Computed values

compound, system, functional, remark, result
(101) surface of α-cristobalite SiO2 with a single-silanol density of 4.9 nm⁻², "etch step (*O)3Si(CH3) + Cl(g) → (*O)3Si(CH2•) + HCl(g) (Cl• taking H), lateral cell size: 1.63 nm²", RPBE//r2SCAN+rVV10, r2SCAN+rVV10 missed its lab check on barriers; semilocal DFT tends to lower or remove radicals' barriers, activation energy Ea with respect to the adsorbed reactant state 0.12 eV; overall activation barrier including desorption (largest uphill energy difference from any state to a later one) 0.15 eV
adsorbate-free Si(001)-(2×1), "reaction SnH4(g) → SnH3* + H* (dissociative adsorption) at the two atoms of one dimer (bare Ge and bare Ge), 2.36 nm² simulation cell", HSE06-D3(BJ)//r2SCAN+rVV10, r2SCAN+rVV10 missed its lab check on barriers, energy barrier measured from the adsorbed state 0.33 eV
H-terminated Si(110) (one H per surface Si atom), "etch step (*Si)(*SiH)2Si• + CH3Cl(g) → (*Si)(*SiH)2SiCl + CH3(g) (the dangling bond taking Cl from CH3Cl), lateral cell size: 1.25 nm²", HSE06-D3(BJ)//r2SCAN+rVV10 with a CCSD(T) cluster correction, this method missed its lab check on barriers; semilocal DFT tends to lower or remove radicals' barriers, activation energy Ea with respect to the adsorbed reactant state 0.54 eV; ΔE‡ measured from the separated reactants 0.32 eV; activation energy of the reverse reaction starting from the adsorbed products 0.98 eV; overall activation barrier including desorption (largest uphill energy difference from any state to a later one) 0.54 eV
bare (110) surface of GaAs, "etch step *GaF2 + HF(g) → *GaF2-F + H (on 1 As), where F is shared with Ga (HF splitting its H-F bond; once the site has reacted with 2 HF), lateral cell size: 1.35 nm²", rev-vdW-DF2//r2SCAN+rVV10, not checked against measurements; a barrierless path may exist; the molecule first splits at other atoms, "energy barrier measured from an intermediate state 0.45 eV; ΔE‡ measured from the separated reactants -0.43 eV; Ea,rev (from an intermediate) 0.47 eV"
bare amorphous Al2O3, "etch step CF4(g) → CF3 (on 1 Al and 1 O) + F (on 1 Al) (CF4 breaking its C-F bond), 1.11 nm² cell", rev-vdW-DF2//r2SCAN+rVV10, not checked against measurements; one patch of a glass that a learned potential made, activation energy Ea with respect to the adsorbed reactant state 1.31 eV; ΔE‡ measured from the separated reactants 1.09 eV; reverse barrier height 3.37 eV; effective barrier (largest energy rise from an earlier to a later state along the pathway) 1.31 eV
"Ge(111), with one H on each top Ge atom", "etch step (*Ge)GeHCl2 → *GeCl + GeHCl(g) (GeHCl leaving), 1.25 nm² cell", r2SCAN+rVV10, this method missed its lab check on barriers; a lower path may exist; the saddle may be that of another motion, "activation energy barrier 1.42 eV; Ea,rev (from an intermediate) 0.41 eV; overall activation barrier including desorption (largest uphill energy difference from any state to a later one) 1.78 eV"
"β-Si3N4 (0001) surface with NH2 and NH densities of 6.0 and 6.0 nm⁻², respectively", "reaction N-H* + MoCl5 → N-MoCl4* + HCl (first ligand exchange), 1.50 nm² simulation cell", HSE06-D3(BJ)//r2SCAN+rVV10, r2SCAN+rVV10 missed its lab check on barriers; a lower path may exist, "reaction barrier, largest energy increase from a minimum to a saddle 0.29 eV"